{"compound": "CuCd2GaSe4", "space_group": "I-42m", "method": "LDA", "remark": "doubtful: it includes the strain energy of another functional's geometry", "formation energy [eV per atom]": -0.47}
{"compound": "K2ZnGeO4", "space_group": "I-4", "method": "r²SCAN+D3(BJ)", "static dielectric constant": 8.5}
{"compound": "Li6YLuP4", "space_group": "C2/m", "system": "using the Li6YLuAs4 cell parameters", "method": "PBEsol", "remark": "without LO-TO splitting", "highest zone-center phonon frequency [cm⁻¹]": 454}
{"compound": "ZnPd2In", "space_group": "Fm-3m", "method": "HSE06", "volume [Å³ per atom]": 15.9}
{"compound": "LaAlIn2O6", "space_group": "R-3", "method": "SevenNet-0 (machine-learned potential)", "volume [Å³ per atom]": 14.2}
{"compound": "Mn2FeNi", "space_group": "Pmm2", "method": "MACE-MPA-0 (machine-learned potential)", "bulk modulus [GPa]": 154}
{"compound": "Hg2Be4S3Se3", "space_group": "P3m1", "method": "SOGGA", "elastic Debye temperature [K]": 309.5}
{"compound": "SrZrAu2", "space_group": "P4/mmm", "method": "PBEsol", "volume [Å³ per atom]": 22.8}
{"compound": "HfNbV2N4", "space_group": "P3m1", "method": "r²SCAN", "remark": "doubtful: the average over energy may be far from the value at the Fermi level itself, and can even change the other way", "density of states within about 0.2 eV of the Fermi level [states/eV per atom]": 0.268}
{"compound": "LaInGe", "space_group": "C2/m", "method": "r²SCAN", "density of states within about 0.2 eV of the Fermi level [states/eV per atom]": 0.441, "Drude plasma energy (mean over directions) [eV]": 2.479, "resistivity times mean free path, ρλ (mean over directions) [10⁻¹⁶ Ω m²]": 41.51}
{"compound": "In3GaN2As2", "space_group": "Cm", "system": "(010) plane strained biaxially by +1%", "method": "revM11", "theoretical band gap [eV]": 4.02}
{"compound": "TiWGe", "space_group": "P4/nmm", "method": "r²SCAN", "density of states within about 0.2 eV of the Fermi level [states/eV per atom]": 0.633}
{"compound": "NbZrCGe", "space_group": "P-6m2", "method": "PBEsol", "bulk modulus [GPa]": 182}
{"compound": "TaZnRhAl", "space_group": "F-43m", "method": "PET-OMAD-S (machine-learned potential)", "lowest optical phonon at the zone centre (negative if imaginary) [cm⁻¹]": 104.6}
{"compound": "TiIrRhCd", "space_group": "F-43m", "method": "HSE06", "volume [Å³ per atom]": 15.2}
{"compound": "B3GaAs4", "space_group": "P3m1", "method": "PBEsol", "volume [Å³ per atom]": 15.5}